Simulation summary

The reaction SiMe3(NMe2) → SiMe3* + NMe2* (dissociative adsorption) on bare α-quartz SiO2(0001), closed by siloxane bridges (1.44 nm² cell) was studied in r2SCAN+rVV10 (remark: this method missed its lab check on barriers; may be largely strain), where its ΔE‡ (from the adsorbed state) equals 3.49 eV, its transition-state energy relative to the separated reactants equals 2.99 eV, its activation energy for the back reaction equals 0.08 eV and its overall kinetic barrier (largest cumulative energy climb between any state and a later one) equals 3.49 eV.

Within HSE06-D3(BJ)//r2SCAN+rVV10, the etch step Cl(g) → Cl (on its neighbour Si), with none of the surface's bonds parted (the first reaction of Cl• near the Si-Si back bond of (*Si)2SiCl2; once the site has reacted with 1 HCl) on Si(100)-(2×1), with one H on each dimer atom (1.18 nm² cell) (remark: this method missed its lab check on barriers; a barrierless path may exist; a structure isn't fully relaxed; another bond may react more easily; its electronic state is in doubt; semilocal DFT tends to lower or remove radicals' barriers; the etchant has already bound at the start; the saddle may be that of another motion) is found to have an energy barrier from the start of the reaction path of 0.24 eV.